Simulation summary

InSiS3 (P-31m), electrons; HSE06 + spin-orbit coupling; maximum PF/τ at 300 K: 8.1 ×10¹⁰ W/(m K² s); maximum PF/τ at 600 K: 24 ×10¹⁰ W/(m K² s); maximum PF/τ at 900 K: 41 ×10¹⁰ W/(m K² s)
SrGa₂P₂ (No. 166), electrons; HSE06 + spin-orbit coupling; maximum PF/τ at 300 K: 17 ×10¹⁰ W/(m K² s); maximum PF/τ at 600 K: 46 ×10¹⁰ W/(m K² s); maximum PF/τ at 900 K: 79 ×10¹⁰ W/(m K² s)
Sr2CaBN3 (P4/mmm), holes; HSE06 + spin-orbit coupling; maximum PF/τ at 300 K: 14 ×10¹⁰ W/(m K² s); maximum PF/τ at 600 K: 28 ×10¹⁰ W/(m K² s); maximum PF/τ at 900 K: 39 ×10¹⁰ W/(m K² s)
Rb₂Pt(CN)₄ (No. 74), electrons; r2SCAN + spin-orbit coupling; highest power factor normalised by the relaxation time at 300 K with a Seebeck coefficient of magnitude no less than 100 microvolts per K: 7.3 ×10¹⁰ W/(m K² s)
CsSn₂Br₅ (No. 140), electrons; r2SCAN + spin-orbit coupling; maximum PF/τ at 300 K: 9.4 ×10¹⁰ W/(m K² s); maximum PF/τ at 600 K: 21 ×10¹⁰ W/(m K² s); maximum PF/τ at 900 K: 34 ×10¹⁰ W/(m K² s)
LaLuO₃ (No. 62), holes; r2SCAN + spin-orbit coupling; maximum PF/τ at 300 K: 18 ×10¹⁰ W/(m K² s); maximum PF/τ at 600 K: 30 ×10¹⁰ W/(m K² s); maximum PF/τ at 900 K: 31 ×10¹⁰ W/(m K² s)
Bi₃AsSe₃ (No. 11), electrons; r2SCAN + spin-orbit coupling (remark: The undoped crystal's own electrons and holes change the coefficient by 10 μV/K or more up to 10¹⁹ per cm³ at 300 K, up to 10¹⁹ at 600 K and up to 10²⁰ at 900 K, and the second set's often at heavier doping and lower temperature too. Those values hang on the gap, and on giving electrons and holes the same relaxation time. r2SCAN usually makes a gap too narrow. HSE06 gives these bands a gap of 0.04 eV); highest power factor normalised by the relaxation time at 300 K with a Seebeck coefficient of magnitude no less than 100 microvolts per K: 9.1 ×10¹⁰ W/(m K² s); highest power factor normalised by the relaxation time at 600 K with a Seebeck coefficient of magnitude no less than 100 microvolts per K: 28 ×10¹⁰ W/(m K² s)
KPrS₂ (No. 166), holes; HSE; maximum PF/τ at 300 K: 9.7 ×10¹⁰ W/(m K² s); maximum PF/τ at 600 K: 33 ×10¹⁰ W/(m K² s); maximum PF/τ at 900 K: 56 ×10¹⁰ W/(m K² s)